First-principles data

Crystal & Method & Remark & Bond dissociation enthalpy, ΔH_298 [kJ/mol] \\
\hline
gas-phase reaction AlHEt2 → AlEt2 + H & ωB97M(2)//PBE0-D3(BJ) & not checked against measurements & 356.4 \\
gas-phase reaction ScCp2(SH) → ScCp2 + SH & r2SCAN-D4//PBE0-D3(BJ) & not checked against measurements & 376.8 \\